Crystal & Space group & Method & Cell parameter a [angstrom] & Lattice parameter b [angstrom] & c [angstrom] \\
\hline
Ti$_{3}$Co$_{2}$NiSi$_{3}$ & No. 38 & GGA-PBEsol & 3.668 & 10.32 & 6.004 \\